Computed values

LaCuIn2 [Cmcm], (100) surface, 9.0 Å film / r²SCAN+SOC / average DOS within approximately ±0.2 eV of the Fermi level 0.530 states/eV per atom
α-Ga4GeO8, Mo(Ga) (4-fold site), 12.5% Mo / PBEsol+DMFT (remark: doubtful: the cells may differ in a second way, such as a distortion that only some of them made, so their differences needn't come from the stated change) / maximum dynamically screened moment of a d shell in the paramagnetic state 2.750 μ_B / max. d-shell μ_inst 2.918 μ_B
NbRh2Al3 [P4/mmm], (110) surface, 6.2 Å film / r²SCAN / work function Φ 4.51 eV
RuSc6P2 [P31m, trigonal], Ru(P)^{0}, 27-atom cell / r²SCAN / mean outward relaxation of the nearest neighbours around the defect -0.057 angstrom / greatest distance moved by any host atom 0.170 angstrom
AlFeLa2O6 [R-3, rhombohedral], La(Fe)^{0}, 40-atom cell / PBEsol+DMFT (remark: not the ground state) / maximum dynamically screened moment of a d shell in the paramagnetic state 4.672 μ_B / max. d-shell μ_inst 4.702 μ_B
ordered PbSe0.5Te0.5 [Pmm2, orthorhombic], S(Se), 1 in 8 / r²SCAN / lattice parameter a 4.479 angstrom / lattice constant b 6.356 angstrom / unit-cell edge length c 4.587 angstrom / average bond length at the dopant site (6 nearest neighbors) 3.161 angstrom / relative change in volume per atom -0.369 %
Pt3Co [Pmmm, orthorhombic] / r²SCAN / formation energy from the elements -0.09 eV per atom
Sr2P [R-3m, rhombohedral] / r²SCAN / lattice parameter a 4.460 angstrom / unit-cell edge length c 22.42 angstrom / calculated density 2.660 g cm⁻³ / nearest-neighbor distance averaged over all atoms 3.011 angstrom / minimum atomic pair distance r_min 3.011 angstrom